DFT results

## CdZnCl4 (C2/m), +3% shear strain between [010] and [001]
PBEsol+D3(BJ) results
elastic strain energy: 1.398 meV atom⁻¹
stress in shear: 0.686 GPa

## MnVAsP (P3m1)
SevenNet-l3i5 (machine-learned potential) results
atomic volume: 14.3 A^3/atom

## SrBi2Ni2O7 (C2)
PBE+U results
highest spin moment of any atom: 2.040 Bohr magnetons

## Sr2ZrTiO6 (I4/m), (110) plane strained biaxially by +1.5%
rigid-ion Morse (force field) results
elastic strain energy: 5.461 meV atom⁻¹
half-trace of the in-plane stress tensor (compression negative): 4.314 GPa

## ordered PtGe0.25Si0.75 (Pm)
PET-OMat-S (machine-learned potential) results
remark: without LO-TO splitting
top zone-centre optical mode: 392 cm^-1

## KO3Br (R3m), +0.8% axial strain in the [1-100] direction
PBE results
remark: doubtful
length of lattice vector c: 8.762 Å
lab value: unstrained KO3Br (R3m): a = 6.014, c = 8.156 Å

## Al3PAsSb (P3m1)
PET-OMAD-S (machine-learned potential) results
remark: without LO-TO splitting
top zone-centre optical mode: 413 cm^-1

## PdNi2 (Immm), +1% biaxial strain in the (010) plane
PBEsol results
longest Pd–neighbour distance in the first coordination sphere: 2.631 Å
lattice strain Δd/d_0 of the (010) planes: -1.426 %

## GdRe4Si6 (I-42m)
PBE+U results
highest spin moment of any atom: 6.890 Bohr magnetons

## SrAl4 (I4/mmm), (100) plane strained biaxially by +1.6%
LDA results
atomic volume: 21.5 A^3/atom

## LaYAl2O6 (I-42m)
SevenNet-0 (machine-learned potential) results
remark: without LO-TO splitting
top zone-centre optical mode: 736 cm^-1

## CuAu-ordered GaAlAs2 (P-4m2), +2% biaxial strain in the (001) plane, other dimensions held
PBE results
lowest optical phonon frequency at Γ (imaginary shown as negative): 88.07 cm^-1